MS1 gives a substitutional As impurity at the Sb site (AsSb) in trigonal Sn2Sb2Se5 (P-3m1, trigonal) (1 out of 8) a computed largest gap near EF of 0.283 eV and a computed ε(lowest unoccupied) − ε(highest occupied) of 0.283 eV. HSE03 gives a substitutional W impurity at the vanadium site (W(V)) (site 1 of 4) in triclinic V2O3F3 (P1, triclinic) (1 out of 12) (remark: doubtful: the cell isn't fully relaxed) a computed largest gap near EF of 2.430 eV, a computed ε(lowest unoccupied) − ε(highest occupied) of 2.430 eV, a net spin magnetisation per cell of 7 Bohr magnetons and a largest local spin magnetic moment μ_spin of 0.796 Bohr magnetons. r²SCAN+SOC gives orthorhombic Zr4InN2 (Cmcm, orthorhombic) a density of states within about 0.4 eV of the Fermi energy of 0.366 states/eV per atom. rev-vdW-DF2 gives a neutral Mo monovacancy (VMo) (site 2 of 4) in monoclinic ordered MoS1.75Te0.25 (Cm, monoclinic) (24-atom supercell) a computed largest gap near EF of 0.331 eV and a computed ε(lowest unoccupied) − ε(highest occupied) of 0.331 eV. r²SCAN+rVV10 predicts that a substitutional Se impurity at the Bi site (SeBi) in rhombohedral Bi2Te3 (R-3m, rhombohedral) (1 out of 14) has an energy of substitution of 1.79 eV. HSEsol gives the (100) surface of tetragonal Ga3NP2 (I-4m2, tetragonal) (film 5.5 angstroms in thickness) a computed band gap of 0.95 eV. HSE06 hybrid DFT predicts that the (100) surface of tetragonal RbCaCl3 (I4/mcm, tetragonal) (film 11.0 angstroms in thickness) has a VBM depth below vacuum of 7.94 eV. WC predicts that a substitutional Ru impurity at the Nb site (RuNb) in orthorhombic KNbO3 (Amm2, orthorhombic) (1 out of 8) has a net spin magnetisation per cell of 3 Bohr magnetons and a largest local spin magnetic moment μ_spin of 1.648 Bohr magnetons. SG4 gives kotulskite (PdTe) (P63/mmc) a density of states within about 0.4 eV of the Fermi energy of 0.484 states/eV per atom. HSE06 hybrid DFT gives orthorhombic ZnSnAsSb (I2_12_12_1, orthorhombic) a computed largest gap near EF of 0.335 eV and a computed ε(lowest unoccupied) − ε(highest occupied) of 0.335 eV. optPBE-vdW gives orthorhombic AgGaSO (I2_12_12_1, orthorhombic) (remark: doubtful: it includes the strain energy of another functional's geometry) an E_form of -0.94 eV per atom. DFT (PBEsol) predicts that tetragonal YCu2Ga2 (I4/mmm, tetragonal) has a density of states within about 0.4 eV of the Fermi energy of 0.481 states/eV per atom. r2SCAN meta-GGA gives a neutral As self-interstitial (As(i)) in trigonal MgAs2O6 (P-31m, trigonal) (27-atom supercell) a largest atomic shift in the host crystal of 1.822 Å. r2SCAN meta-GGA predicts that cubic ZrAuAl (F-43m, cubic) has an atomic volume of 20.8 A^3/atom. DFT (PBEsol) gives Pb3PdO4 (I4/mmm) a density of states within about 0.4 eV of the Fermi energy of 0.079 states/eV per atom. DFT (PBEsol) predicts that orthorhombic Pd3As2 (Ibam, orthorhombic) has a density of states within about 0.2 eV of the Fermi energy of 0.384 states/eV per atom, a G_Hill of 44.93 GPa, a Hill-averaged Young's modulus of 122.5 GPa, a ν_VRH of 0.363, a vL (polycrystal) of 4.670 km/s and a shear sound speed (polycrystalline) of 2.165 km/s. OFR2 gives neutral Ga on the Al site (GaAl) in tetragonal BaGaAl (P4/nmm, tetragonal) (24-atom supercell) a computed ε(lowest unoccupied) − ε(highest occupied) of 0.000 eV. MACE-MPA-0 (machine-learned potential) predicts that a neutral C monovacancy (VC) (next to 3 Mo and 1 W) in trigonal W2MoSiC4 (P3m1, trigonal) (32-atom cell, chemical potentials of the pure elements) has an E_form of -0.14 eV. MACE-MPA-0 (machine-learned potential) gives monoclinic Ba2Ir3O8 (C2/m, monoclinic) (remark: without LO-TO splitting) a top zone-centre optical mode of 542 1/cm. TM gives Te substituting for P in Sr4PSe2 (Cmcm) (1 in 6) a density of states within about 0.4 eV of the Fermi energy of 0.469 states/eV per atom. r²SCAN-L predicts that a neutral O monovacancy (VO) (site 4 of 4) in tetragonal Ba3Fe2SnO9 (P4/mmm, tetragonal) (30-atom supercell) has a density of states within about 0.4 eV of the Fermi energy of 0.146 states/eV per atom, a spin polarization near the Fermi level of -43.29 %, a net spin magnetisation per cell of 17.17 Bohr magnetons and a largest local spin magnetic moment μ_spin of 3.639 Bohr magnetons. DFT-LDA predicts that monoclinic MgGa5 (C2/m, monoclinic) (remark: doubtful: it includes the strain energy of another functional's geometry) has an E_form of 0.00 eV per atom. DFT (PBEsol) gives the (010) surface of monoclinic Cu2HfS3 (P2_1/m, monoclinic) (film 7.3 angstroms in thickness) a VBM depth below vacuum of 5.21 eV. PET-OMAD-S (machine-learned potential) predicts that rhombohedral Zr3Nb3Pt2 (R32, rhombohedral) has an E_form of -0.51 eV per atom. DFT (PBEsol) gives the (0001) surface of rhombohedral Ta2Mo3 (R-3m, rhombohedral) (film 9.3 angstroms in thickness) a density of states within about 0.2 eV of the Fermi energy of 1.087 states/eV per atom. r2SCAN meta-GGA gives a neutral Ni self-interstitial (Ni(i)) in trigonal Pt3NiAl5 (P3m1, trigonal) (36-atom supercell) a largest atomic shift in the host crystal of 0.088 Å. DFT (PBEsol) predicts that SrPd2Au4 (I4/mmm) (remark: without LO-TO splitting) has a top zone-centre optical mode of 218 1/cm. PET-MAD-S 1.6 (machine-learned potential) gives tetragonal MgAuZn2 (I4/mmm, tetragonal) an E_form of -0.28 eV per atom. r²SCAN-L gives a neutral Hf-on-Ti antisite in Hf2Ti2VN5 (R-3m) (40-atom cell, from the pure elements) (remark: doubtful: it includes the strain energy of another functional's geometry) an E_form of -0.25 eV. vdW-DF3-opt2 predicts that tetragonal SrMo2Si2C (P4/mmm, tetragonal) has a density of states within about 0.4 eV of the Fermi energy of 0.478 states/eV per atom. r2SCAN meta-GGA predicts that the (100) surface of orthorhombic BaYNO (Pca2_1, orthorhombic) (film 7.1 angstroms in thickness) has a surface formation energy of 0.86 J/m². DFT (PBEsol) predicts that the (110) surface of orthorhombic Pt3Ni (Pmmm, orthorhombic) (film 8.8 angstroms in thickness) has a surface formation energy of 1.86 J/m².